GGA-PBE predicts that a neutral Y vacancy in YRuBi (F-43m) (24-atom cell, from the pure elements) has a defect formation energy of 2.9 eV.
GGA-PBE predicts that IrRhAl4 (I4/mmm, no. 139) has a density of states within about 0.4 eV of the Fermi energy of 0.363 states/eV per atom.
HSE gives an ultrathin sheet of ordered PbSe0.625S0.375 a calculated energy band gap of 2.6 eV.
r²SCAN predicts that a (010) slab of TiW (Cmmm, no. 65) (9.0 Å film) has a surface energy σ of 2.6 J/m².
BLYP predicts that the (001) surface of Sc2GaN3 (I4/mmm) (13.2 Å film) has a calculated energy band gap of 0.3 eV.
HSE gives a (11-20) slab of K4BePAs (R3m, no. 160) (8.5 Å film) a calculated energy band gap of 0.7 eV.
PBE0 gives a neutral Ga-on-As antisite defect (Ga(As)) (next to 4 Ga) in ordered In0.5Ga0.5As0.5P0.5 (Pmm2, no. 25) (24-atom cell) a calculated widest band gap in the vicinity of the Fermi level of 0.656 eV, a calculated energy of the lowest unoccupied state relative to the highest occupied state of 0.000 eV, a total magnetic moment per cell of 0.000 μB and a largest local spin magnetic moment μ_spin of 0.000 μB.
rSCAN predicts that a neutral Nb monovacancy (V(Nb)) in NbMoGe4 (Pmc2_1, no. 26) (24-atom cell) has a density of states within about 0.4 eV of the Fermi energy of 0.360 states/eV per atom.
PET-MAD-S 1.6 (machine-learned potential) predicts that a neutral Si vacancy (next to 3 Hf and 3 Ti) in HfNb2TiSi4 (R3m) (32-atom cell, from the pure elements) has a defect formation energy of 1.8 eV.
LDA gives Ti6BGa2 (P-62m, no. 189) a density of states within about 0.4 eV of the Fermi energy of 1.074 states/eV per atom.
LDA gives the (110) surface of L10 MnGa (P4/mmm) (7.5 Å film) a net magnetization of 1.2 μB per atom.
MACE-MPA-0 (machine-learned potential) predicts that a (11-20) slab of Cs2O (R-3m, no. 166) (6.4 Å film) has a surface energy σ of 0.2 J/m².
GGA-PBEsol predicts that a (010) slab of Rh2Sn (Pnma, no. 62) (6.3 Å film) has an electron work function of 4.7 eV.
PBEsol+U gives Mn replacing Cu (Mn(Cu)) in LaYAuCuO4 (P-6m2, no. 187) (1 in 6) a total magnetic moment per cell of 4 μB and a largest local spin magnetic moment μ_spin of 4.075 μB.
GGA-PBE predicts that Sb replacing Te (Sb(Te)) (next to 3 Cd and 1 Zn) in ordered Cd0.5Zn0.5Se0.5Te0.5 (P3m1, no. 156) (12.5% Sb) has an a-axis lattice constant of 4.337 angstrom, a lattice parameter c of 14.54 angstrom, a mean dopant-site bond length (CN = 4) of 2.737 angstrom and a volumetric strain based on volume per atom of -0.377 %.
GGA-PBEsol predicts that a neutral Ge vacancy in Ge3Si3N8 (P-6) (28-atom cell, from the pure elements) has a defect formation energy of 9.4 eV.
Experimentally, bulk YNbO4 (C2/c) has an optical gap of 4.3 eV (luminescence excitation spectrum). GGA-PBEsol predicts that the (001) surface of YNbO4 (P2/c) (7.9 Å film) has a calculated minimum direct band gap of 3.743 eV.
GGA-PBE predicts that Mg replacing Sc (Mg(Sc)) in ordered Sc0.5Al0.5N (P3m1, no. 156) (1 in 9) has a largest local spin magnetic moment μ_spin of 0.084 μB.
Experiment gives undoped ZrO2 (monoclinic, P21/c) a band gap of 5.83 eV (direct). HSE06@PBE predicts that a neutral O monovacancy (V(O)) (3-fold site) in monoclinic ZrO2 (P2_1/c, no. 14) (24-atom cell) has a calculated widest band gap in the vicinity of the Fermi level of 3.900 eV and a calculated energy of the lowest unoccupied state relative to the highest occupied state of 1.450 eV.
GGA-PBEsol gives a (100) slab of TiIrO4 (Cmmm, no. 65) (6.4 Å film) an average nearest-neighbor distance of 1.900 angstrom, a slab thickness between the outermost nuclei of 5.694 angstrom and a shortest interatomic distance of 1.843 angstrom.
optB86b-vdW predicts that Bi replacing Sn (Bi(Sn)) in SnPtSe4 (P-3m1, no. 164) (1 in 4) has a density of states within about 0.4 eV of the Fermi energy of 0.265 states/eV per atom.
GGA-PBE gives a (010) slab of RbAgHfTe3 (P2_1/m, no. 11) (12.5 Å film) a CBM depth below vacuum of 3.5 eV.
LDA predicts that Cd replacing Al (Cd(Al)) (site 3 of 3) in CoAg2Al3 (P3m1, no. 156) (1 in 12) has a density of states within about 0.4 eV of the Fermi energy of 0.499 states/eV per atom, a spin polarization ratio near the Fermi energy of -14.77 %, a total magnetic moment per cell of 2.061 μB and a largest local spin magnetic moment μ_spin of 0.532 μB.
GGA-PBE gives the (110) surface of VNiSi (F-43m) (3.8 Å film) (remark: doubtful: it includes the strain energy of another functional's geometry) a surface energy σ of 2.1 J/m².